Relaxed structures from a DFT study of Ga on Al's site at the Al core of the 30° Shockley partial in AlSb (F-43m)

They can include metastable forms and reference structures, such as a clean host or a free molecule. Learned potentials proposed many of the starting structures, and made any amorphous part.

The defect in the perfect supercell (Al287GaSb288, charge +2), relaxed in r2SCAN:
576
Lattice="22.7057 -21.4071 0 22.7057 21.4071 0 0 0 17.4789" pbc="T T T"
Sb 22.707 -18.732 -0.001
Al 25.229 -17.841 0
Sb 17.66 -15.164 -0.001
Sb 25.23 -15.164 -0.001
Al 20.183 -14.274 0
Al 27.752 -14.273 0
Sb 12.614 -11.596 -0.001
Sb 20.183 -11.596 -0.001
Sb 27.753 -11.596 0
Al 15.136 -10.706 0
Al 22.706 -10.706 0
Al 30.275 -10.705 0
Sb 15.137 -8.028 -0.001
Sb 22.706 -8.029 -0.001
Al 10.091 -7.138 0
Al 17.66 -7.138 0
Al 25.229 -7.138 0
Al 32.802 -7.137 0
Sb 10.091 -4.461 -0.001
Sb 17.66 -4.46 -0.001
Sb 25.228 -4.461 -0.001
Sb 32.797 -4.459 0
Sb 40.367 -4.458 0
Al 5.046 -3.571 0
Al 12.614 -3.57 0
Al 20.182 -3.57 0
Al 27.751 -3.571 0
Al 35.32 -3.574 0
Sb 5.046 -0.893 -0.001
Sb 12.614 -0.892 -0.001
Sb 20.182 -0.893 -0.001
Sb 27.751 -0.893 -0.001
Sb 42.889 -0.892 -0.001
Al 0.001 -0.002 0
Al 7.569 -0.002 0
Al 15.136 -0.002 0
Al 22.705 -0.003 0
Al 30.273 -0.003 0
Al 37.843 -0.001 0.001
Sb 7.569 2.675 -0.001
Sb 15.137 2.676 -0.001
Sb 22.705 2.675 -0.001
Sb 30.274 2.675 -0.001
Sb 37.843 2.676 -0.001
Al 10.091 3.566 0
Al 17.659 3.567 0
Al 25.227 3.565 0
Al 32.797 3.565 0
Al 40.366 3.566 0
Sb 10.092 6.245 0
Sb 17.66 6.245 -0.001
Sb 25.228 6.243 -0.001
Sb 32.797 6.243 -0.001
Al 12.614 7.136 0.001
Al 20.182 7.134 0
Al 27.75 7.133 0
Al 35.319 7.133 0
Sb 12.615 9.814 0
Sb 20.183 9.812 -0.001
Sb 27.751 9.81 -0.001
Al 15.135 10.709 -0.002
Al 22.705 10.701 0
Al 30.273 10.7 0
Sb 22.706 13.379 -0.001
Sb 30.274 13.378 -0.001
Al 25.228 14.269 0
Sb 25.229 16.947 -0.001
Al 20.184 17.838 0
Al 21.445 -17.842 2.185
Sb 21.445 -15.164 2.184
Sb 29.014 -15.164 2.184
Al 16.398 -14.274 2.185
Al 23.967 -14.274 2.185
Sb 16.399 -11.596 2.184
Sb 23.968 -11.596 2.184
Sb 31.536 -11.596 2.185
Al 11.352 -10.706 2.185
Al 18.921 -10.706 2.185
Al 26.49 -10.706 2.185
Sb 11.353 -8.029 2.184
Sb 18.921 -8.029 2.184
Sb 26.492 -8.028 2.184
Sb 34.058 -8.027 2.186
Al 13.875 -7.138 2.185
Al 21.444 -7.139 2.185
Al 29.014 -7.138 2.184
Al 36.579 -7.135 2.184
Sb 6.308 -4.461 2.184
Sb 13.875 -4.461 2.184
Sb 21.444 -4.461 2.184
Sb 29.013 -4.46 2.184
Sb 36.582 -4.458 2.186
Al 8.83 -3.571 2.185
Al 16.398 -3.57 2.185
Al 23.966 -3.571 2.185
Al 31.534 -3.57 2.186
Al 39.104 -3.569 2.185
Sb 1.262 -0.893 2.184
Sb 8.83 -0.893 2.184
Sb 16.398 -0.892 2.184
Sb 23.967 -0.893 2.184
Sb 31.536 -0.892 2.184
Sb 39.105 -0.892 2.184
Al 3.784 -0.003 2.185
Al 11.352 -0.002 2.185
Al 18.921 -0.002 2.185
Al 26.489 -0.003 2.185
Al 34.059 -0.004 2.183
Al 41.627 -0.002 2.185
Sb 3.785 2.675 2.184
Sb 11.353 2.676 2.184
Sb 18.921 2.676 2.184
Sb 26.489 2.675 2.184
Sb 34.059 2.674 2.183
Sb 41.628 2.676 2.184
Al 6.307 3.565 2.185
Al 13.875 3.567 2.185
Al 21.443 3.565 2.185
Al 29.012 3.565 2.185
Al 36.581 3.566 2.185
Sb 13.876 6.245 2.184
Sb 21.444 6.243 2.184
Sb 29.012 6.242 2.184
Sb 36.581 6.243 2.184
Al 8.83 7.134 2.185
Al 16.398 7.136 2.184
Al 23.966 7.133 2.185
Al 31.535 7.132 2.185
Sb 16.397 9.815 2.183
Sb 23.967 9.811 2.184
Sb 31.536 9.81 2.184
Al 11.352 10.702 2.186
Al 18.92 10.702 2.185
Al 26.489 10.701 2.185
Sb 18.918 13.38 2.183
Sb 26.49 13.378 2.184
Al 21.442 14.269 2.184
Al 29.012 14.268 2.185
Sb 21.445 16.947 2.184
Al 23.968 17.837 2.185
Sb 22.706 -18.732 4.369
Al 25.229 -17.842 4.37
Sb 17.66 -15.164 4.369
Sb 25.229 -15.164 4.369
Al 20.183 -14.274 4.37
Al 27.751 -14.274 4.37
Sb 12.614 -11.597 4.369
Sb 20.183 -11.596 4.369
Sb 27.752 -11.596 4.369
Al 15.136 -10.706 4.37
Al 22.706 -10.706 4.37
Al 30.274 -10.706 4.37
Sb 15.137 -8.029 4.369
Sb 22.706 -8.029 4.369
Sb 30.274 -8.028 4.37
Al 10.091 -7.139 4.37
Al 17.66 -7.138 4.37
Al 25.229 -7.139 4.37
Al 32.796 -7.137 4.371
Sb 10.091 -4.461 4.369
Sb 17.66 -4.46 4.369
Sb 25.228 -4.461 4.369
Sb 32.797 -4.46 4.369
Sb 40.366 -4.46 4.369
Al 5.045 -3.571 4.37
Al 12.614 -3.57 4.37
Al 20.182 -3.571 4.37
Al 27.75 -3.571 4.37
Al 35.319 -3.569 4.371
Sb 5.046 -0.893 4.369
Sb 12.614 -0.893 4.369
Sb 20.182 -0.893 4.369
Sb 27.751 -0.893 4.369
Sb 35.32 -0.892 4.369
Sb 42.889 -0.892 4.369
Al 0 -0.002 4.37
Al 7.568 -0.003 4.37
Al 15.136 -0.002 4.37
Al 22.705 -0.003 4.37
Al 30.273 -0.003 4.37
Al 37.843 -0.002 4.37
Sb 7.569 2.675 4.369
Sb 15.137 2.676 4.369
Sb 22.705 2.675 4.369
Sb 30.274 2.675 4.369
Sb 37.843 2.676 4.369
Al 10.091 3.566 4.37
Al 17.659 3.566 4.37
Al 25.227 3.565 4.37
Al 32.797 3.564 4.369
Al 40.366 3.566 4.37
Sb 10.092 6.243 4.369
Sb 17.659 6.244 4.369
Sb 25.228 6.243 4.369
Sb 32.797 6.242 4.368
Al 12.614 7.134 4.37
Al 20.181 7.134 4.37
Al 27.75 7.133 4.37
Al 35.319 7.133 4.37
Sb 12.614 9.812 4.37
Sb 20.182 9.812 4.369
Sb 27.751 9.81 4.369
Al 15.137 10.702 4.37
Al 22.704 10.701 4.37
Al 30.273 10.7 4.37
Sb 15.137 13.38 4.369
Sb 22.704 13.379 4.368
Sb 30.274 13.378 4.369
Al 17.659 14.27 4.37
Al 25.227 14.268 4.369
Sb 25.229 16.946 4.369
Al 20.183 17.837 4.37
Al 21.444 -17.842 6.554
Sb 21.445 -15.164 6.554
Sb 29.013 -15.164 6.554
Al 16.398 -14.274 6.555
Al 23.967 -14.274 6.555
Sb 16.399 -11.596 6.554
Sb 23.968 -11.596 6.554
Sb 31.536 -11.596 6.554
Al 11.352 -10.707 6.554
Al 18.921 -10.706 6.555
Al 26.49 -10.706 6.555
Sb 11.353 -8.029 6.554
Sb 18.922 -8.028 6.554
Sb 26.49 -8.029 6.554
Sb 34.059 -8.028 6.555
Al 13.875 -7.139 6.554
Al 21.444 -7.139 6.554
Al 29.012 -7.138 6.555
Al 36.581 -7.137 6.556
Sb 6.307 -4.461 6.554
Sb 13.875 -4.461 6.554
Sb 21.444 -4.461 6.553
Sb 29.012 -4.461 6.554
Sb 36.582 -4.459 6.554
Al 8.829 -3.571 6.554
Al 16.398 -3.57 6.554
Al 23.966 -3.571 6.555
Al 31.534 -3.57 6.555
Al 39.104 -3.57 6.555
Sb 1.262 -0.893 6.554
Sb 8.83 -0.893 6.554
Sb 16.398 -0.892 6.554
Sb 23.967 -0.893 6.554
Sb 31.535 -0.892 6.554
Sb 39.105 -0.892 6.554
Al 3.784 -0.003 6.555
Al 11.352 -0.002 6.555
Al 18.921 -0.002 6.554
Al 26.489 -0.003 6.554
Al 34.058 -0.002 6.555
Al 41.627 -0.002 6.555
Sb 3.785 2.675 6.554
Sb 11.353 2.675 6.554
Sb 18.921 2.676 6.554
Sb 26.49 2.675 6.554
Sb 34.059 2.675 6.554
Sb 41.628 2.676 6.554
Al 6.307 3.565 6.555
Al 13.875 3.566 6.555
Al 21.443 3.566 6.554
Al 29.012 3.565 6.554
Al 36.581 3.565 6.555
Sb 13.876 6.244 6.554
Sb 21.443 6.243 6.554
Sb 29.013 6.242 6.553
Sb 36.582 6.243 6.554
Al 8.83 7.133 6.555
Al 16.398 7.134 6.555
Al 23.966 7.133 6.554
Al 31.535 7.132 6.554
Sb 16.398 9.812 6.555
Sb 23.966 9.811 6.554
Sb 31.536 9.809 6.554
Al 11.353 10.702 6.556
Al 18.92 10.702 6.555
Al 26.489 10.701 6.554
Sb 18.921 13.379 6.554
Sb 26.489 13.378 6.554
Al 21.443 14.269 6.555
Al 29.012 14.268 6.554
Sb 21.445 16.947 6.554
Al 23.967 17.837 6.555
Sb 22.706 -18.732 8.739
Al 25.229 -17.842 8.74
Sb 17.66 -15.164 8.739
Sb 25.229 -15.164 8.739
Al 20.183 -14.274 8.739
Al 27.752 -14.274 8.74
Sb 12.614 -11.597 8.739
Sb 20.183 -11.596 8.739
Sb 27.752 -11.596 8.739
Al 15.136 -10.706 8.739
Al 22.706 -10.706 8.74
Al 30.274 -10.706 8.74
Sb 15.137 -8.029 8.738
Sb 22.706 -8.029 8.739
Sb 30.275 -8.028 8.739
Al 10.091 -7.139 8.739
Al 17.66 -7.138 8.74
Al 25.229 -7.139 8.74
Al 32.796 -7.137 8.74
Sb 10.091 -4.461 8.739
Sb 17.66 -4.46 8.739
Sb 25.228 -4.461 8.739
Sb 32.797 -4.46 8.739
Sb 40.366 -4.46 8.739
Al 5.046 -3.571 8.739
Al 12.614 -3.57 8.739
Al 20.182 -3.571 8.739
Al 27.75 -3.571 8.739
Al 35.319 -3.569 8.739
Sb 5.046 -0.893 8.739
Sb 12.614 -0.892 8.739
Sb 20.182 -0.893 8.739
Sb 27.751 -0.893 8.739
Sb 35.32 -0.892 8.739
Sb 42.889 -0.892 8.739
Al 0 -0.003 8.739
Al 7.568 -0.003 8.739
Al 15.136 -0.002 8.739
Al 22.705 -0.003 8.739
Al 30.273 -0.003 8.74
Al 37.843 -0.002 8.74
Sb 7.569 2.675 8.739
Sb 15.137 2.676 8.739
Sb 22.705 2.675 8.738
Sb 30.274 2.675 8.739
Sb 37.843 2.676 8.739
Al 10.091 3.566 8.74
Al 17.659 3.566 8.74
Al 25.228 3.565 8.739
Al 32.797 3.564 8.74
Al 40.366 3.566 8.74
Sb 10.092 6.243 8.739
Sb 17.659 6.245 8.74
Sb 25.228 6.243 8.738
Sb 32.797 6.242 8.739
Al 12.614 7.134 8.74
Al 20.182 7.134 8.74
Al 27.75 7.133 8.739
Al 35.319 7.133 8.739
Sb 12.615 9.812 8.74
Sb 20.182 9.812 8.739
Sb 27.751 9.81 8.738
Al 15.137 10.703 8.742
Al 22.704 10.701 8.74
Al 30.273 10.7 8.739
Sb 15.137 13.38 8.742
Sb 22.704 13.379 8.74
Sb 30.274 13.378 8.738
Al 17.659 14.27 8.74
Al 25.227 14.269 8.74
Sb 25.229 16.946 8.739
Al 20.183 17.837 8.739
Al 21.445 -17.842 10.924
Sb 21.445 -15.164 10.924
Sb 29.014 -15.164 10.924
Al 16.398 -14.274 10.924
Al 23.968 -14.274 10.925
Sb 16.399 -11.596 10.924
Sb 23.968 -11.596 10.924
Sb 31.536 -11.596 10.924
Al 11.352 -10.706 10.924
Al 18.921 -10.706 10.924
Al 26.49 -10.706 10.925
Sb 11.353 -8.029 10.923
Sb 18.922 -8.029 10.924
Sb 26.492 -8.028 10.925
Sb 34.059 -8.027 10.924
Al 13.875 -7.138 10.924
Al 21.444 -7.139 10.924
Al 29.015 -7.138 10.926
Al 36.58 -7.136 10.93
Sb 6.308 -4.461 10.923
Sb 13.876 -4.461 10.923
Sb 21.444 -4.461 10.923
Sb 29.012 -4.461 10.924
Sb 36.582 -4.459 10.922
Al 8.83 -3.571 10.924
Al 16.398 -3.57 10.924
Al 23.966 -3.571 10.925
Al 31.534 -3.57 10.924
Al 39.104 -3.569 10.924
Sb 1.262 -0.893 10.924
Sb 8.83 -0.893 10.923
Sb 16.398 -0.892 10.923
Sb 23.967 -0.893 10.923
Sb 31.536 -0.892 10.924
Sb 39.105 -0.892 10.924
Al 3.784 -0.003 10.925
Al 11.352 -0.002 10.924
Al 18.921 -0.002 10.924
Al 26.489 -0.003 10.924
Al 34.059 -0.004 10.925
Al 41.627 -0.002 10.924
Sb 3.785 2.675 10.924
Sb 11.353 2.676 10.924
Sb 18.921 2.676 10.923
Sb 26.489 2.675 10.923
Sb 34.059 2.674 10.924
Sb 41.628 2.676 10.924
Al 6.307 3.565 10.924
Al 13.875 3.567 10.925
Al 21.443 3.566 10.924
Al 29.012 3.565 10.924
Al 36.581 3.566 10.924
Sb 13.876 6.245 10.924
Sb 21.444 6.243 10.924
Sb 29.013 6.243 10.923
Sb 36.581 6.243 10.924
Al 8.83 7.134 10.925
Al 16.398 7.137 10.925
Al 23.966 7.133 10.924
Al 31.535 7.133 10.924
Sb 16.397 9.816 10.928
Sb 23.967 9.811 10.924
Sb 31.536 9.81 10.923
Al 11.353 10.702 10.925
Al 18.92 10.702 10.925
Al 26.489 10.701 10.924
Sb 18.919 13.38 10.926
Sb 26.49 13.378 10.923
Al 21.442 14.269 10.926
Al 29.012 14.268 10.924
Sb 21.445 16.947 10.924
Al 23.968 17.837 10.924
Sb 22.707 -18.732 13.108
Al 25.229 -17.842 13.109
Sb 17.66 -15.164 13.108
Sb 25.23 -15.164 13.109
Al 20.183 -14.274 13.109
Al 27.752 -14.274 13.11
Sb 12.614 -11.596 13.108
Sb 20.183 -11.596 13.108
Sb 27.753 -11.596 13.109
Al 15.137 -10.706 13.109
Al 22.706 -10.706 13.109
Al 30.275 -10.705 13.11
Sb 15.137 -8.028 13.108
Sb 22.706 -8.029 13.108
Sb 30.279 -8.028 13.111
Al 10.091 -7.138 13.109
Al 17.659 -7.138 13.109
Al 25.229 -7.138 13.11
Al 32.802 -7.136 13.111
Sb 10.092 -4.461 13.108
Sb 17.66 -4.46 13.108
Sb 25.228 -4.461 13.108
Sb 32.796 -4.459 13.108
Sb 40.367 -4.458 13.108
Al 5.046 -3.57 13.109
Al 12.614 -3.57 13.109
Al 20.182 -3.57 13.109
Al 27.751 -3.57 13.109
Al 35.319 -3.574 13.108
Sb 5.047 -0.893 13.108
Sb 12.614 -0.892 13.108
Sb 20.182 -0.892 13.108
Sb 27.751 -0.893 13.108
Sb 35.322 -0.894 13.11
Sb 42.889 -0.892 13.109
Al 0.001 -0.002 13.109
Al 7.569 -0.002 13.109
Al 15.136 -0.002 13.109
Al 22.705 -0.003 13.109
Al 30.273 -0.003 13.109
Al 37.843 -0.001 13.109
Sb 7.569 2.676 13.108
Sb 15.137 2.677 13.109
Sb 22.705 2.675 13.108
Sb 30.274 2.675 13.108
Sb 37.843 2.676 13.109
Al 10.091 3.567 13.109
Al 17.659 3.567 13.109
Al 25.227 3.565 13.109
Al 32.797 3.565 13.109
Al 40.366 3.566 13.109
Sb 10.092 6.245 13.109
Sb 17.66 6.245 13.109
Sb 25.228 6.243 13.108
Sb 32.797 6.243 13.108
Al 12.614 7.136 13.11
Al 20.182 7.134 13.109
Al 27.75 7.133 13.109
Al 35.319 7.133 13.109
Sb 12.615 9.814 13.11
Sb 20.183 9.812 13.109
Sb 27.751 9.811 13.108
Al 15.135 10.709 13.114
Al 22.705 10.701 13.109
Al 30.273 10.7 13.109
Sb 15.132 13.388 13.12
Sb 22.706 13.379 13.108
Sb 30.274 13.378 13.108
Al 17.657 14.272 13.114
Al 25.228 14.269 13.109
Sb 25.229 16.946 13.108
Al 20.184 17.838 13.109
Al 21.444 -17.843 15.294
Sb 21.445 -15.165 15.293
Sb 29.014 -15.163 15.294
Al 16.398 -14.274 15.294
Al 23.967 -14.274 15.294
Sb 16.399 -11.596 15.293
Sb 23.968 -11.597 15.293
Sb 31.539 -11.593 15.294
Al 11.352 -10.706 15.294
Al 18.921 -10.706 15.294
Al 26.49 -10.706 15.294
Sb 11.353 -8.028 15.293
Sb 18.922 -8.028 15.293
Sb 26.491 -8.028 15.293
Sb 34.071 -8.021 15.294
Al 13.875 -7.138 15.294
Al 21.444 -7.139 15.294
Al 29.014 -7.138 15.294
Ga 36.582 -7.133 15.298
Sb 6.308 -4.461 15.293
Sb 13.876 -4.46 15.293
Sb 21.444 -4.461 15.293
Sb 29.013 -4.46 15.293
Sb 36.582 -4.466 15.292
Al 8.83 -3.57 15.294
Al 16.398 -3.57 15.294
Al 23.966 -3.571 15.294
Al 31.535 -3.57 15.294
Al 39.105 -3.573 15.294
Sb 1.263 -0.892 15.293
Sb 8.831 -0.893 15.293
Sb 16.398 -0.892 15.293
Sb 23.967 -0.893 15.293
Sb 31.536 -0.892 15.293
Sb 39.102 -0.894 15.293
Al 3.785 -0.002 15.294
Al 11.353 -0.002 15.294
Al 18.921 -0.002 15.294
Al 26.489 -0.003 15.294
Al 34.058 -0.002 15.294
Al 41.625 -0.004 15.294
Sb 3.786 2.675 15.293
Sb 11.353 2.676 15.293
Sb 18.921 2.676 15.293
Sb 26.49 2.675 15.293
Sb 34.059 2.675 15.293
Sb 41.627 2.674 15.293
Al 6.308 3.566 15.294
Al 13.875 3.567 15.294
Al 21.443 3.566 15.294
Al 29.012 3.565 15.294
Al 36.581 3.566 15.294
Sb 13.876 6.245 15.294
Sb 21.444 6.243 15.293
Sb 29.013 6.243 15.293
Sb 36.582 6.244 15.293
Al 8.831 7.135 15.295
Al 16.398 7.136 15.295
Al 23.966 7.133 15.294
Al 31.535 7.133 15.294
Sb 16.398 9.815 15.295
Sb 23.967 9.811 15.293
Sb 31.536 9.81 15.293
Al 11.356 10.707 15.295
Al 18.921 10.702 15.294
Al 26.489 10.701 15.294
Sb 18.922 13.38 15.294
Sb 26.49 13.378 15.293
Al 21.445 14.27 15.294
Al 29.012 14.268 15.294
Sb 21.445 16.948 15.293
Al 23.968 17.837 15.294
Sb 30.278 -8.028 17.477
Sb 35.323 -0.894 17.476
Sb 15.132 13.388 17.473
Al 17.657 14.272 17.476
